First-principles data

When a surface Al atom (bonded to 9 Al, and to Co of the adsorbate; 0.2 Å above the adsorbate-free surface's top heavy atom; one of 3 alike) beside intact adsorbed CoCp(CO)2 on pristine aluminum (111) substrate (coverage = 0.91/nm2) is calculated with r2SCAN+rVV10 (remark: partly dissociated, with a bond stretched by over 18%), the smallest bonded Al–Al distance is 2.79 Å, the d_max(Al–Al) is 2.95 Å and the substrate–adsorbate bond distance d(Al–Co) is 2.46 Å.